DFT results

With r²SCAN, we obtain for NaSr2OsTc2O9 (space group C2/m) an atomic volume of 12.0 A^3/atom.
Calculations on KScSe2 (space group R-3m) with GGA-PBE yield a ρ of 3.79 g/cm^3 and an E_coh per atom of 4.18 eV per atom.
With r²SCAN, we obtain for Cs2K2IrO4 (space group C2/m) a ρ of 5.10 g/cm^3, an energy above the convex hull of competing phases of 5 meV per atom and an E_coh per atom of 3.76 eV per atom.
With HSE06, we obtain for monoclinic Tl2PtI5Cl (space group No. 4) a calculated minimum direct energy gap of 1.48 eV.
Calculations on cubic Na-Ti-Pt compound Na3TiPt4 (space group No. 217) with r²SCAN yield a ρ of 11.58 g/cm^3, an energy above the convex hull of competing phases of 350 meV per atom, an E_coh per atom of 4.02 eV per atom and a density of states at the Fermi energy of 0.40 per eV per atom.
With r²SCAN+rVV10, we obtain for tetragonal Tl3Bi2O4Br3 (space group No. 123) a ρ of 8.57 g/cm^3, an energy above the convex hull of competing phases of 0 meV per atom and an E_coh per atom of 3.45 eV per atom.
Calculations on NbTe2Cl6 (space group C2/m) with r²SCAN+rVV10 yield a total magnetic moment per atom of 0.00 μ_B/atom.
Calculations on rhombohedral Mn3O4(OH)4 (space group No. 160) with r²SCAN+U yield a ρ of 3.71 g/cm^3 and an energy above the convex hull of competing phases of 112 meV per atom.